According to LAK on r2SCAN geometries, an O atom (bonded to 3 In and 1 Zn; 3.00 Å from the defect) (the higher in coupling of 2 such) at an O vacancy (charge +2; the missing O was bonded to 1 In and 2 Zn; nearest metals In at 2.2 Å, Zn at 2.3 Å, Zn at 2.5 Å, In at 3.2 Å and In at 3.7 Å) in amorphous In-Zn-O with In:Zn = 5:1 (remark: such values missed their lab check; a learned potential made the glass) has a ¹⁷O C_Q of 1.83 MHz.
According to r²SCAN, an O atom (bonded to 1 In, 1 Ga and 2 Zn; 3.30 Å from the defect) at an O vacancy (charge 0; the missing O was bonded to 1 In, 1 Ga and 1 Zn; nearest metals Ga at 1.7 Å, Zn at 1.7 Å, In at 2.9 Å, Ga at 3.1 Å and Ga at 3.2 Å) in In-Ga-Zn oxide (amorphous, 1:2:1 metal atomic ratio) (remark: such values missed their lab check; a learned potential made the glass; includes a lasting rearrangement of the glass) has a ¹⁷O C_Q of 2.47 MHz and an asymmetry ηQ of the quadrupole coupling tensor of 0.33.